Relaxed structures from a DFT study of these cases:
- W on Ga's site with added H near the interface of amorphous SiO2 on amorphous InGaZnO4
- W on Ga's site near the interface of amorphous SiO2 on amorphous InGaZnO4

They can include metastable forms and reference structures, such as a clean host or a free molecule. Learned potentials proposed many of the starting structures, and made any amorphous part.

A periodic cell (Ga19In20O150Si35WZn20, charge +1, net moment 2 μB), relaxed in HSE06:
245
Lattice="11 0 0 0 11 0 0 0 26.3236" pbc="T T T"
O 6.871 4.565 -0.003
O 4.762 10.323 0.001
Si 9.315 10.094 0.086
O 7.624 9.976 0.176
O 9.759 0.562 0.414
O 6.712 1.909 0.415
O 1.556 7.502 0.517
Zn 8.846 2.165 0.564
O 4.644 3.774 0.562
Zn 0.433 5.816 0.57
Ga 6.273 0.166 0.708
O 2.16 2.503 0.711
O 2.143 10.449 0.811
In 5.39 5.815 0.911
O 9.527 6.065 0.975
O 6.626 7.484 1.118
O 10.002 9.058 1.158
In 8.605 7.622 1.833
Ga 0.93 8.734 1.897
Zn 3.004 3.876 1.952
In 1.906 1.012 2.184
O 9.068 3.238 2.156
O 1.057 4.744 2.178
O 6.038 10.784 2.471
O 4.319 5.421 2.678
Zn 4.609 9.387 2.718
Ga 10.699 3.619 2.849
O 2.736 8.468 2.841
O 10.998 7.5 3.092
O 0.747 10.261 3.112
O 5.996 2.84 3.2
O 0.455 2.022 3.314
O 3.13 2.54 3.422
Zn 7.86 2.506 3.42
O 3.507 10.941 3.354
O 8.169 8.561 3.623
Ga 5.544 4.511 3.792
Zn 3.665 6.995 3.76
Zn 7.425 10.316 3.819
O 7.017 5.602 3.902
Zn 0.825 5.912 3.868
In 5.034 1.201 4.004
Ga 2.236 9.848 4.146
O 8.548 0.866 4.213
O 5.146 8.223 4.287
O 10.367 4.537 4.49
In 10.626 0.629 4.628
Zn 6.856 7.4 4.782
In 9.951 8.164 4.759
O 2.412 6.149 4.961
Ga 2.536 2.205 5.141
O 6.2 10.908 5.266
O 1.71 0.567 5.388
In 8.422 4.958 5.354
O 4.761 4.584 5.462
O 7.301 3.196 5.615
O 2.578 9.022 5.713
O 10.46 9.866 5.705
O 8.564 6.974 5.809
O 4.229 1.866 5.879
Zn 5.113 9.322 5.972
O 0.172 7.048 6.132
In 7.906 1.249 6.325
O 10.084 1.871 6.292
O 1.861 3.555 6.257
Zn 10.861 3.661 6.307
Ga 3.15 4.972 6.299
Ga 1.892 7.517 6.515
Ga 5.67 3.552 6.739
O 6.21 7.979 7.048
In 1.974 10.492 7.228
O 9.441 4.807 7.288
O 2.999 6.381 7.465
Ga 10.004 6.643 7.523
O 4.251 10.167 7.525
O 8.125 10.565 7.542
Ga 4.491 0.998 7.599
O 6.119 1.857 7.589
Zn 9.996 9.858 7.58
O 6.569 4.924 7.724
O 3.98 3.874 7.89
Ga 7.52 8.87 7.944
O 2.737 1.241 8.18
O 1.622 8.634 8.212
Zn 10.35 1.662 8.307
O 9.212 8.146 8.275
Ga 2.376 3.004 8.435
Zn 5.713 6.635 8.435
O 0.297 10.982 8.434
O 8.481 2.238 8.455
Ga 7.97 4.038 8.594
O 0.551 3.252 8.736
O 0.351 6.176 8.81
Ga 6.829 1.469 9.371
In 2.29 6.956 9.405
O 4.346 7.646 9.596
In 4.732 9.638 9.597
O 5.039 0.713 9.655
Ga 10.78 4.672 9.654
O 6.837 9.111 9.667
Zn 4.816 4.032 9.792
O 6.622 3.291 9.928
O 8.948 4.885 9.939
Zn 0.915 9.624 9.943
O 3.112 2.989 10.236
O 6.314 6.162 10.465
O 3.486 5.521 10.56
O 7.661 0.715 10.846
O 2.894 10.093 10.767
In 8.361 9.7 10.917
O 10.322 10.331 10.859
In 3.178 1.097 10.982
O 1.381 7.994 11.102
Ga 7.95 5.84 11.227
O 0.539 4.941 11.325
Ga 4.763 6.673 11.32
O 9.782 2.496 11.445
Zn 2.371 4.232 11.525
O 9.005 7.261 11.71
Ga 10.613 0.891 11.822
In 7.751 2.668 11.771
O 1.31 1.57 11.982
O 4.691 8.409 12.233
O 5.738 2.507 12.343
In 0.158 6.858 12.334
Zn 10.582 3.816 12.629
O 7.623 4.628 12.579
In 2.588 8.906 12.735
O 7.701 9.479 12.913
O 3.647 1.113 13.064
O 4.588 5.694 13.082
O 9.983 0.063 13.415
O 2.192 6.811 13.379
Si 5.135 1.567 13.528
O 2.49 4.126 13.457
O 5.976 0.139 13.612
Zn 8.655 7.857 13.582
W 5.782 9.184 13.585
O 10.254 5.491 13.662
O 10.522 8.396 13.695
Zn 8.02 0.249 13.769
O 1.402 10.213 13.818
In 6.003 4.221 13.891
Si 3.128 5.583 13.898
In 1.908 1.986 13.997
O 8.245 2.13 14.016
O 10.883 2.692 14.174
Si 10.87 9.9 14.172
O 6.723 7.796 14.514
O 3.968 9.208 14.555
O 5.186 2.531 14.785
Si 9.488 2.557 14.993
Si 9.814 5.437 15.211
O 8.716 6.651 15.429
O 6.403 5.314 15.515
O 3.442 5.618 15.483
O 9.116 4.031 15.565
Si 7.086 6.701 15.712
O 10.327 10.014 15.709
O 2.153 1.94 15.957
O 0.088 5.674 16.141
Si 4.026 9.672 16.131
O 9.716 1.537 16.216
O 5.359 10.595 16.234
O 7.872 10.774 16.448
O 2.728 10.46 16.628
Si 9.48 0.005 16.664
Si 3.608 5.1 17.016
O 4.397 3.716 17.061
O 6.726 7.355 17.127
O 4.303 8.428 17.097
Si 6.483 0.174 17.236
Si 2.459 0.98 17.181
O 6.287 1.763 17.416
O 2.118 4.952 17.642
Si 0.602 5.505 17.654
Si 5.304 7.465 17.916
O 3.769 1.411 18.045
Si 4.946 2.516 17.966
O 4.491 6.084 17.959
O 1.228 0.957 18.219
O 9.896 10.764 18.19
O 0.565 6.994 18.287
O 10.605 4.535 18.484
O 6.438 10.482 18.69
Si 10.891 0.716 19.06
O 10.048 2.073 19.295
O 5.342 3.095 19.427
O 5.747 8.051 19.36
O 2.594 8.097 19.607
Si 1.148 7.378 19.73
Si 10.333 3.581 19.763
Si 5.861 9.591 19.903
O 4.336 9.949 20.317
O 0.256 0.029 20.46
O 3.109 3.994 20.453
O 0.162 8.397 20.499
O 1.334 6.019 20.567
O 0.644 3.512 20.689
Si 4.69 3.847 20.682
O 9.106 4.133 20.683
O 5.24 5.361 20.868
Si 3.321 8.823 20.865
Si 1.763 4.569 21.102
O 6.727 9.801 21.235
Si 0.602 9.725 21.33
O 2.174 9.593 21.698
O 4.038 7.664 21.752
O 4.96 3.008 22.031
Si 4.999 6.407 22.075
Si 8.814 3.98 22.267
O 6.464 6.957 22.423
O 7.535 3.043 22.522
O 1.907 4.724 22.695
O 10.829 9.808 22.721
O 8.885 8.046 22.835
Si 6.762 10.377 22.767
O 6.082 0.839 22.875
Si 6.112 2.435 22.997
O 10.149 3.439 22.992
O 8.53 5.42 23.007
O 8.342 10.615 23.074
Si 7.843 6.888 23.214
O 4.356 5.569 23.331
Si 9.429 9.477 23.399
O 6.109 9.369 23.821
Si 2.909 5.066 23.897
O 5.787 2.892 24.52
Si 10.557 3.461 24.562
O 2.354 6.349 24.731
O 0.722 2.375 24.818
O 2.959 3.702 24.785
O 7.572 6.926 24.822
O 9.681 9.425 24.984
O 2.966 0.928 25.099
O 2.826 9.094 25.066
O 10.88 4.948 25.163
O 9.122 3.195 25.307
Si 2.232 2.373 25.415
In 8.693 5.279 25.627
In 6.176 8.463 25.613
Si 2.748 7.587 25.7
Si 3.157 10.488 25.871
Si 5.948 3.226 26.09
O 4.301 7.291 26.174

A periodic cell (Ga19In20O150Si35WZn20, net moment 3 μB), relaxed in HSE06:
245
Lattice="11 0 0 0 11 0 0 0 26.3236" pbc="T T T"
Si 9.305 10.083 0.086
O 7.615 9.985 0.159
O 9.757 0.556 0.379
O 6.712 1.913 0.402
O 1.546 7.51 0.508
Zn 8.848 2.158 0.568
O 4.637 3.774 0.551
Zn 0.437 5.816 0.577
Ga 6.268 0.173 0.705
O 2.154 2.51 0.703
O 2.151 10.469 0.799
In 5.386 5.82 0.922
O 9.534 6.061 0.987
O 6.643 7.475 1.111
O 9.982 9.054 1.166
In 8.612 7.6 1.883
Ga 0.916 8.722 1.915
Zn 2.996 3.884 1.959
O 9.061 3.24 2.149
In 1.906 1.015 2.183
O 1.056 4.747 2.176
O 6.038 10.786 2.463
O 4.309 5.419 2.675
Zn 4.609 9.386 2.723
Ga 10.694 3.62 2.846
O 2.71 8.466 2.838
O 10.969 7.492 3.094
O 0.74 10.262 3.106
O 5.995 2.854 3.184
O 0.444 2.019 3.298
O 3.507 10.94 3.344
O 3.124 2.539 3.416
Zn 7.858 2.51 3.43
O 8.159 8.555 3.661
Ga 5.549 4.524 3.793
Zn 3.656 6.999 3.757
Zn 7.415 10.312 3.825
O 7.017 5.625 3.912
Zn 0.812 5.912 3.884
In 5.033 1.212 3.994
Ga 2.231 9.856 4.146
O 8.548 0.859 4.206
O 5.135 8.223 4.272
O 10.367 4.535 4.487
In 10.623 0.63 4.628
Zn 6.841 7.403 4.844
In 9.95 8.171 4.784
O 2.409 6.151 4.959
Ga 2.538 2.214 5.141
O 6.185 10.914 5.26
O 1.716 0.573 5.375
In 8.423 4.955 5.356
O 4.76 4.59 5.459
O 7.295 3.19 5.605
O 2.593 9.026 5.709
O 10.508 9.865 5.722
O 4.232 1.879 5.875
O 8.584 6.965 5.851
Zn 5.084 9.33 5.954
O 0.181 7.04 6.136
In 7.9 1.244 6.323
O 10.081 1.869 6.292
O 1.859 3.56 6.255
Zn 10.86 3.659 6.309
Ga 3.149 4.977 6.297
Ga 1.899 7.525 6.517
Ga 5.665 3.547 6.733
O 6.207 7.964 6.999
In 1.964 10.498 7.222
O 9.441 4.792 7.299
O 3.013 6.388 7.462
Ga 9.993 6.642 7.519
O 4.249 10.17 7.524
O 8.128 10.549 7.518
Ga 4.489 1 7.593
O 6.118 1.853 7.594
Zn 9.998 9.856 7.591
O 6.569 4.919 7.719
O 3.979 3.878 7.891
Ga 7.513 8.856 7.914
O 2.738 1.245 8.175
O 1.629 8.635 8.212
Zn 10.349 1.663 8.307
O 9.207 8.146 8.294
Ga 2.377 3.006 8.44
Zn 5.691 6.628 8.407
O 0.299 10.985 8.442
O 8.476 2.226 8.464
Ga 7.974 4.034 8.586
O 0.551 3.247 8.743
O 0.345 6.177 8.814
Ga 6.826 1.462 9.379
In 2.288 6.948 9.405
O 4.347 7.64 9.592
O 6.823 9.107 9.633
In 4.726 9.637 9.587
O 5.038 0.716 9.667
Ga 10.78 4.67 9.654
Zn 4.816 4.041 9.785
O 6.621 3.289 9.93
Zn 0.93 9.623 9.939
O 8.946 4.865 9.952
O 3.116 2.99 10.241
O 6.317 6.16 10.466
O 3.487 5.52 10.572
O 2.898 10.09 10.781
O 7.665 0.71 10.866
In 8.373 9.677 10.86
O 10.334 10.32 10.86
In 3.192 1.097 10.985
O 1.385 7.99 11.106
Ga 7.953 5.843 11.222
O 0.54 4.936 11.33
Ga 4.767 6.677 11.312
O 9.79 2.49 11.451
Zn 2.371 4.229 11.528
In 7.757 2.695 11.747
O 9.02 7.255 11.704
Ga 10.627 0.884 11.806
O 1.319 1.57 11.99
O 4.7 8.405 12.243
In 0.159 6.854 12.33
O 5.75 2.512 12.356
Zn 10.589 3.809 12.633
O 7.63 4.639 12.588
In 2.591 8.905 12.728
O 7.691 9.473 12.865
O 3.654 1.12 13.078
O 4.59 5.695 13.093
O 9.999 0.066 13.411
O 2.191 6.813 13.391
Si 5.143 1.573 13.539
O 2.491 4.128 13.467
O 5.981 0.141 13.618
Zn 8.029 0.27 13.621
Zn 8.653 7.87 13.56
W 5.79 9.189 13.586
O 10.255 5.485 13.667
O 10.518 8.392 13.7
O 1.409 10.203 13.837
In 6.007 4.227 13.889
Si 3.13 5.586 13.902
In 1.911 1.989 13.999
O 8.247 2.127 14.009
O 10.887 2.691 14.188
Si 10.871 9.897 14.173
O 6.752 7.81 14.518
O 3.978 9.21 14.566
O 5.196 2.535 14.797
Si 9.484 2.547 14.992
Si 9.814 5.426 15.212
O 6.4 5.327 15.516
O 3.44 5.624 15.492
O 8.726 6.642 15.451
O 9.112 4.022 15.57
Si 7.098 6.707 15.714
O 10.322 10.01 15.709
O 2.16 1.944 15.963
O 0.094 5.655 16.141
Si 4.032 9.678 16.136
O 9.704 1.53 16.222
O 5.359 10.608 16.25
O 7.874 10.752 16.502
O 2.732 10.462 16.64
Si 9.478 10.996 16.668
Si 3.614 5.107 17.02
O 4.403 3.723 17.067
O 6.731 7.36 17.13
O 4.306 8.436 17.109
Si 2.469 0.984 17.184
Si 6.485 0.178 17.252
O 6.299 1.771 17.423
O 2.125 4.958 17.655
Si 0.605 5.498 17.652
Si 5.31 7.47 17.917
O 3.781 1.415 18.048
Si 4.955 2.521 17.965
O 4.496 6.09 17.965
O 1.247 0.968 18.234
O 9.924 10.754 18.188
O 0.555 6.99 18.284
O 10.614 4.526 18.486
O 6.415 10.502 18.715
Si 10.905 0.71 19.06
O 10.055 2.063 19.298
O 5.347 3.099 19.428
O 5.75 8.055 19.365
O 2.584 8.096 19.607
Si 1.138 7.376 19.726
Si 10.339 3.572 19.763
Si 5.853 9.592 19.915
O 4.326 9.941 20.333
O 0.266 0.025 20.464
O 3.111 4 20.452
O 0.152 8.394 20.498
O 1.324 6.016 20.561
O 0.648 3.507 20.693
Si 4.691 3.845 20.684
O 9.105 4.12 20.674
O 5.248 5.356 20.872
Si 3.312 8.812 20.87
Si 1.763 4.57 21.102
O 6.723 9.801 21.244
Si 0.596 9.718 21.334
O 4.027 7.648 21.748
O 2.165 9.576 21.708
O 4.956 2.998 22.028
Si 5 6.402 22.078
Si 8.809 3.976 22.259
O 6.46 6.964 22.421
O 7.531 3.037 22.511
O 1.908 4.738 22.691
O 10.821 9.807 22.722
O 8.88 8.045 22.821
Si 6.759 10.373 22.777
O 6.079 0.835 22.881
Si 6.11 2.433 22.998
O 10.142 3.439 22.989
O 8.523 5.422 22.973
O 8.339 10.612 23.082
Si 7.842 6.884 23.207
O 4.359 5.564 23.331
Si 9.422 9.469 23.404
O 6.107 9.359 23.821
Si 2.907 5.074 23.899
O 5.785 2.9 24.514
Si 10.551 3.469 24.561
O 2.357 6.365 24.721
O 0.719 2.384 24.807
O 2.953 3.71 24.778
O 7.579 6.918 24.812
O 9.673 9.4 24.985
O 2.964 0.939 25.08
O 2.824 9.103 25.059
O 10.877 4.957 25.155
O 9.12 3.2 25.309
Si 2.228 2.38 25.412
In 8.69 5.283 25.65
In 6.183 8.464 25.624
Si 2.746 7.6 25.701
Si 3.158 10.502 25.861
Si 5.943 3.231 26.089
O 4.297 7.3 26.176
O 6.864 4.571 26.315
O 4.765 10.338 26.3

A periodic cell (Ga19HIn20O150Si35WZn20, charge -2), relaxed in r2SCAN:
246
Lattice="11 0 0 0 11 0 0 0 26.3236" pbc="T T T"
O 7.64 10.01 0.127
Si 9.328 10.075 0.126
O 6.753 1.909 0.326
O 9.807 0.544 0.438
O 1.517 7.492 0.447
O 4.644 3.72 0.525
Zn 8.856 2.132 0.587
Zn 0.46 5.772 0.598
Ga 6.285 0.186 0.694
O 2.129 2.504 0.693
O 2.153 10.472 0.746
In 5.372 5.814 0.91
O 9.56 6.005 0.998
O 6.612 7.494 1.135
O 9.963 9.007 1.187
In 8.595 7.518 1.935
Ga 0.875 8.652 1.915
Zn 2.968 3.874 1.969
O 9.028 3.237 2.142
In 1.893 0.983 2.166
O 1.054 4.716 2.18
O 6.04 10.772 2.435
O 4.258 5.371 2.637
Zn 4.627 9.333 2.67
Ga 10.675 3.591 2.838
O 2.666 8.414 2.784
O 5.981 2.823 3.097
O 10.93 7.424 3.075
O 0.724 10.224 3.08
O 0.435 1.991 3.291
O 3.504 10.886 3.282
O 3.115 2.505 3.407
Zn 7.842 2.476 3.443
Ga 5.548 4.494 3.727
Zn 3.636 6.963 3.706
O 8.14 8.529 3.695
Zn 7.381 10.269 3.82
O 7.005 5.624 3.857
Zn 0.768 5.869 3.939
In 5.01 1.191 3.964
Ga 2.234 9.809 4.11
O 8.553 0.797 4.166
O 5.116 8.177 4.208
O 10.356 4.471 4.492
In 10.625 0.564 4.605
In 9.943 8.147 4.789
O 2.425 6.075 4.913
Zn 6.813 7.377 4.866
Ga 2.511 2.18 5.131
O 6.135 10.867 5.226
In 8.386 4.915 5.335
O 1.728 0.522 5.36
O 4.761 4.519 5.399
O 7.292 3.111 5.501
O 2.655 8.959 5.647
O 10.656 9.794 5.739
O 4.199 1.837 5.878
O 8.589 6.921 5.858
Zn 5.013 9.281 5.903
O 0.205 6.919 6.039
In 7.904 1.186 6.285
O 10.102 1.776 6.3
O 1.842 3.511 6.295
Zn 10.825 3.588 6.316
Ga 3.169 4.93 6.263
Ga 1.915 7.465 6.457
Ga 5.661 3.469 6.672
O 6.194 7.903 6.895
In 1.926 10.42 7.211
O 9.418 4.715 7.27
O 3.107 6.371 7.399
O 8.147 10.425 7.358
O 6.128 1.784 7.509
Ga 10.025 6.555 7.463
O 4.197 10.105 7.497
Ga 4.47 0.937 7.589
O 6.593 4.874 7.59
Zn 9.988 9.797 7.556
Ga 7.54 8.743 7.848
O 3.993 3.826 7.855
O 1.548 8.536 8.082
O 2.693 1.187 8.223
Zn 5.599 6.532 8.248
Zn 10.323 1.586 8.333
O 9.254 8.059 8.257
O 8.472 2.194 8.428
Ga 2.337 2.993 8.367
O 0.266 10.896 8.51
Ga 7.972 4.032 8.57
O 0.417 6.013 8.669
O 0.513 3.155 8.774
Ga 6.809 1.43 9.301
In 2.291 6.917 9.352
O 4.37 7.528 9.505
O 6.809 9.085 9.505
In 4.755 9.547 9.55
O 5.026 0.692 9.55
Ga 10.793 4.629 9.669
O 6.605 3.259 9.845
Zn 4.801 3.987 9.758
O 8.957 4.88 9.946
Zn 0.478 9.386 9.868
O 3.081 2.971 10.192
O 6.346 5.955 10.353
O 3.45 5.442 10.546
In 3.045 1.016 10.719
O 7.604 0.731 10.811
O 1.191 7.921 10.835
O 3.111 9.995 10.872
O 10.047 10.262 10.863
In 8.029 9.629 11.12
Ga 7.955 5.868 11.244
Ga 4.819 6.497 11.217
O 0.547 4.918 11.349
O 9.77 2.493 11.46
Zn 2.348 4.149 11.53
Ga 10.516 0.824 11.723
In 7.724 2.671 11.669
O 8.87 7.362 11.803
O 1.261 1.426 11.889
O 5.293 8.104 12.022
O 5.706 2.558 12.292
In 0.451 6.921 12.423
Zn 10.496 3.871 12.624
O 7.736 4.593 12.595
O 3.649 1.038 12.999
O 4.668 5.473 13.026
In 3.254 9.738 13.07
O 2.339 6.688 13.315
W 6.075 9.111 13.297
O 6.086 0.13 13.389
O 9.992 0.107 13.426
Si 5.165 1.511 13.415
O 2.532 3.984 13.483
Zn 8.871 7.986 13.632
O 10.318 5.596 13.667
O 10.758 8.508 13.739
Si 3.216 5.449 13.823
In 1.839 1.86 13.949
In 6.112 4.11 13.919
O 1.48 10.548 14.04
Zn 8.04 0.322 14.053
O 8.232 2.205 14.107
O 10.892 2.763 14.195
O 7.75 9.445 14.215
Si 10.953 10.04 14.229
O 6.229 7.505 14.364
O 5.266 2.362 14.758
Si 9.505 2.643 15.028
Si 9.775 5.556 15.177
O 8.593 6.728 15.281
H 3.488 7.786 15.324
O 3.375 8.748 15.343
O 3.529 5.682 15.439
O 9.155 4.13 15.591
O 6.459 5.177 15.609
Si 6.935 6.676 15.57
O 10.343 10.119 15.76
O 2.231 1.896 15.941
O 10.985 5.877 16.185
O 9.72 1.633 16.281
O 5.231 10.517 16.311
O 7.855 10.876 16.532
Si 3.894 9.62 16.623
Si 9.471 0.091 16.707
O 4.381 3.721 16.994
Si 3.643 5.134 16.965
O 6.642 7.413 16.992
O 2.653 10.513 17.076
Si 6.417 0.135 17.258
Si 2.406 1.116 17.3
O 6.197 1.721 17.453
O 2.122 5.045 17.554
Si 0.596 5.582 17.636
O 4.342 8.58 17.737
Si 4.922 2.577 17.976
O 4.544 6.076 17.952
Si 5.419 7.427 18.054
O 3.683 1.574 18.212
O 9.899 10.835 18.238
O 1.119 1.274 18.265
O 0.585 7.037 18.353
O 10.654 4.548 18.468
O 6.444 10.412 18.705
Si 10.84 0.83 19.113
O 9.921 2.133 19.406
O 5.4 3.251 19.374
O 6.046 7.906 19.486
O 2.628 8.001 19.747
Si 10.343 3.642 19.777
Si 1.137 7.384 19.815
Si 5.994 9.488 19.951
O 3.131 4.118 20.361
O 4.46 9.809 20.377
O 0.303 0.104 20.472
O 0.188 8.47 20.536
O 0.685 3.485 20.661
Si 4.707 3.929 20.651
O 9.164 4.289 20.697
O 1.205 6.014 20.653
O 5.276 5.423 20.913
Si 3.367 8.789 20.958
Si 1.775 4.573 21.093
O 6.881 9.806 21.247
Si 0.647 9.803 21.351
O 2.229 9.666 21.698
O 4.039 7.65 21.902
O 4.938 3.017 21.962
Si 5.05 6.414 22.172
Si 8.833 4.056 22.271
O 7.514 3.15 22.451
O 6.51 6.99 22.483
O 1.994 4.669 22.672
O 10.88 9.886 22.744
O 6.143 0.878 22.767
O 8.933 8.112 22.836
Si 6.834 10.414 22.774
Si 6.114 2.474 22.936
O 10.148 3.444 22.974
O 8.587 5.482 23.038
O 8.403 10.682 23.132
Si 7.903 6.953 23.268
O 4.43 5.522 23.393
Si 9.486 9.529 23.442
O 6.148 9.412 23.804
Si 2.939 5.066 23.911
O 5.767 2.887 24.455
Si 10.572 3.438 24.554
O 2.35 6.396 24.628
O 0.746 2.348 24.75
O 2.958 3.721 24.807
O 7.651 6.996 24.865
O 3.001 0.951 25.046
O 2.828 9.111 25.009
O 9.757 9.435 25.012
O 10.923 4.92 25.147
O 9.142 3.152 25.296
Si 2.239 2.372 25.409
In 6.174 8.495 25.64
In 8.714 5.259 25.654
Si 2.73 7.604 25.658
Si 3.174 10.504 25.828
Si 5.946 3.22 26.04
O 4.278 7.293 26.132
O 6.848 4.581 26.215
O 4.787 10.34 26.252

A periodic cell (Ga19HIn20O150Si35WZn20, charge +4), relaxed in r2SCAN:
246
Lattice="11 0 0 0 11 0 0 0 26.3236" pbc="T T T"
O 6.875 4.543 0.003
Si 9.337 10.091 0.117
O 7.641 9.967 0.193
O 4.708 10.263 0.161
O 6.74 1.896 0.446
Zn 8.887 2.127 0.495
Zn 0.465 5.798 0.517
O 1.556 7.472 0.505
O 9.801 0.532 0.563
O 4.653 3.736 0.618
Ga 6.283 0.15 0.718
O 2.128 2.493 0.734
O 2.041 10.375 0.823
In 5.388 5.799 0.902
O 9.563 6.028 0.99
O 6.579 7.503 1.167
O 10.015 9.016 1.164
In 8.584 7.579 1.806
Ga 0.919 8.756 1.821
Zn 3.038 3.858 1.936
O 9.155 3.29 2.042
In 1.885 0.998 2.168
O 1.134 4.766 2.155
O 6.048 10.824 2.5
Zn 4.607 9.406 2.589
O 4.318 5.432 2.699
Ga 10.759 3.653 2.796
O 2.738 8.462 2.805
O 0.043 7.527 3.096
Zn 7.874 2.52 3.162
O 6.038 2.877 3.242
O 0.706 10.253 3.17
O 3.489 10.948 3.327
O 0.54 2.093 3.383
O 3.196 2.554 3.443
O 8.153 8.537 3.609
Zn 3.696 7.016 3.714
Ga 5.565 4.551 3.792
Zn 0.904 5.951 3.774
Zn 7.482 10.325 3.757
O 7.025 5.675 3.897
In 5.025 1.224 3.993
O 8.532 0.957 4.072
Ga 2.257 9.811 4.097
O 5.134 8.283 4.245
O 10.421 4.599 4.442
In 10.596 0.641 4.557
In 9.967 8.217 4.717
Zn 6.852 7.463 4.764
O 2.429 6.173 4.984
Ga 2.475 2.18 5.103
In 8.476 4.991 5.268
O 6.285 10.943 5.261
O 1.624 0.559 5.44
O 4.786 4.573 5.474
O 7.357 3.292 5.706
O 2.616 9.066 5.706
O 9.862 10.018 5.657
O 4.129 1.76 5.912
O 8.638 6.985 5.878
Zn 5.112 9.407 5.881
In 7.898 1.249 6.177
O 10.059 1.9 6.239
Zn 10.872 3.678 6.196
O 0.22 7.245 6.172
O 1.857 3.548 6.264
Ga 3.159 4.929 6.272
Ga 1.997 7.511 6.44
Ga 5.733 3.578 6.744
O 6.212 8.024 6.927
In 2.066 10.534 7.243
O 9.489 4.807 7.285
O 3.215 6.434 7.426
Ga 9.974 6.711 7.449
O 6.174 1.864 7.484
Zn 9.834 10.035 7.542
O 4.283 10.148 7.525
Ga 4.561 0.99 7.619
O 6.507 4.971 7.802
O 4.003 3.909 7.914
O 7.866 10.705 7.878
Zn 5.318 6.598 7.971
Ga 7.477 8.821 7.97
Zn 10.472 1.741 8.212
O 1.732 8.653 8.23
O 9.235 8.258 8.312
O 0.288 10.984 8.338
O 2.829 1.215 8.435
O 8.619 2.213 8.493
Ga 2.465 3.032 8.522
Ga 8.011 4.017 8.477
O 0.645 3.264 8.812
O 0.342 6.235 8.784
Ga 7.081 1.147 9.14
In 2.297 6.964 9.382
O 5.249 0.625 9.584
Ga 10.768 4.704 9.599
O 4.453 7.543 9.586
In 4.845 9.567 9.579
O 6.691 3.073 9.746
O 6.847 8.838 9.729
Zn 0.604 9.4 9.651
Zn 5.021 4.018 9.799
O 8.917 4.881 9.893
O 3.289 3.093 10.319
In 3.277 1.09 10.848
O 6.174 5.62 10.788
O 3.206 5.702 10.773
O 10.315 10.203 10.785
In 8.448 9.354 10.884
O 7.753 0.464 11.025
O 1.327 8.097 11.041
O 3.342 10.037 11.041
O 9.843 2.424 11.326
O 0.423 4.929 11.342
Ga 7.94 5.722 11.261
Ga 4.736 6.594 11.262
In 7.809 2.638 11.396
Ga 10.674 0.828 11.625
Zn 2.278 4.191 11.551
O 8.858 7.279 11.709
O 1.378 1.454 11.834
In 0.257 6.838 12.306
O 5.186 8.364 12.251
O 6.007 2.562 12.462
Zn 10.244 3.905 12.582
O 8.131 4.399 12.581
In 2.438 9.042 12.64
O 3.678 1.37 12.972
Zn 8.063 0.36 13.11
O 7.654 9.348 13.12
O 4.474 5.941 13.187
O 10.024 0.12 13.28
O 5.882 0.081 13.376
O 2.146 6.991 13.437
Si 5.168 1.628 13.489
O 2.391 4.26 13.487
Zn 8.804 7.784 13.648
O 10.582 8.485 13.557
O 10.245 5.652 13.71
W 5.805 9.231 13.65
H 5.247 5.8 13.818
In 1.859 2.002 13.891
O 1.427 10.331 13.883
Si 2.997 5.689 13.983
O 10.873 2.796 14.097
Si 10.863 9.984 14.123
O 8.28 1.987 14.166
In 6.891 3.616 14.287
O 4.135 9.355 14.555
O 5.383 2.319 14.895
O 6.275 5.444 14.903
O 6.416 7.998 14.862
Si 9.589 2.497 15.019
Si 9.75 5.47 15.219
O 8.985 4.022 15.443
O 8.559 6.664 15.362
O 3.341 5.736 15.555
O 10.264 10.03 15.624
Si 6.929 6.657 15.691
O 2.215 1.971 15.843
O 10.942 5.66 16.225
Si 4.136 9.77 16.221
O 5.488 10.657 16.215
O 9.903 1.559 16.266
O 2.811 10.524 16.65
O 7.954 10.849 16.62
Si 9.558 0.019 16.702
O 4.502 3.853 17.016
O 4.426 8.428 17.02
Si 2.506 1.085 17.132
Si 3.493 5.105 17.066
O 6.567 6.862 17.212
Si 6.549 0.269 17.312
O 6.364 1.871 17.433
O 2.002 4.766 17.597
Si 0.534 5.443 17.722
O 3.83 1.525 17.962
Si 5.005 2.628 17.953
Si 5.208 7.388 17.995
O 4.188 6.154 18.093
O 1.286 1.117 18.17
O 10.098 10.711 18.169
O 0.621 6.94 18.313
O 10.502 4.502 18.519
O 6.354 10.568 18.744
Si 0.003 0.737 19.06
O 10.046 2.019 19.32
O 5.758 8.082 19.335
O 5.368 3.186 19.42
O 2.606 8.076 19.665
Si 10.299 3.532 19.811
Si 1.15 7.367 19.777
Si 5.828 9.615 19.944
O 0.454 0.048 20.425
O 3.115 4.048 20.409
O 4.3 9.941 20.359
O 0.155 8.418 20.492
O 1.287 6.012 20.633
O 0.653 3.486 20.674
Si 4.691 3.895 20.695
O 9.072 4.092 20.717
O 5.266 5.398 20.898
Si 3.313 8.802 20.944
Si 1.761 4.55 21.113
Si 0.618 9.735 21.34
O 6.705 9.774 21.273
O 4.066 7.661 21.817
O 2.159 9.525 21.802
O 4.933 3.033 22.036
Si 5.027 6.406 22.141
Si 8.8 3.962 22.308
O 6.487 6.967 22.497
O 7.508 3.049 22.579
O 1.94 4.639 22.707
O 10.758 9.912 22.667
O 6.02 0.842 22.85
Si 6.701 10.378 22.804
O 8.906 8.06 22.886
Si 6.072 2.435 23.01
O 10.166 3.412 22.975
O 8.554 5.41 23.069
O 8.269 10.617 23.158
Si 7.878 6.89 23.269
O 4.384 5.538 23.378
Si 9.414 9.518 23.419
Si 2.926 5.021 23.912
O 5.999 9.403 23.866
O 5.741 2.852 24.55
Si 10.576 3.412 24.542
O 2.335 6.313 24.715
O 0.731 2.316 24.811
O 2.973 3.673 24.83
O 7.609 6.94 24.885
O 9.742 9.496 24.997
O 2.828 9.066 25.071
O 2.982 0.89 25.172
O 10.902 4.892 25.169
O 9.116 3.145 25.256
Si 2.233 2.342 25.432
In 8.715 5.234 25.63
In 6.164 8.439 25.62
Si 2.744 7.547 25.68
Si 3.124 10.436 25.915
Si 5.947 3.201 26.108
O 4.297 7.253 26.157
